When the reaction AsH3(g) → AsH2* + H* (dissociative adsorption) at two atoms of one trimer (bare As and bare As) on bare (111)B face of GaAs reconstructed with 2×2 periodicity (1.66 nm² supercell) is calculated with HSE06-D3(BJ)//r2SCAN+rVV10 (remark: not checked against measurements), the binding energy before reaction (negative if bound) is -0.42 eV and the reaction energy from separated reactants to product is -0.44 eV.

We ran r²SCAN on a pair made of an As atom occupying a N lattice site and an As atom occupying a N lattice site (As_N–As_N) in hexagonal gallium mononitride (net charge +2 e) and found that its net atomic charge from Bader analysis for one Ga atom 2.0 Å from the center of the defect is 1.26 e, its q_Bader(Ga) averaged over 4 atoms 2.8 Å from the defect center is 1.46 e, its q_Bader(N) averaged over 2 atoms 2.9 Å from the defect center is -1.60 e, its net atomic charge from Bader analysis for one N atom 3.1 Å from the center of the defect is -1.57 e, its net atomic charge from Bader analysis for one N atom 3.5 Å from the center of the defect is -1.60 e and its net atomic charge from Bader analysis for one N atom 3.6 Å from the center of the defect is -1.60 e.